Calculated properties

* amorphous 68.1In2O3-31.9ZnO (mol%): r2SCAN+rVV10 (remark: a learned potential made the glass) mean Born effective charge of indium 3.25 e, mean Born effective charge of oxygen -2.16 e, mean Born effective charge of zinc 2.14 e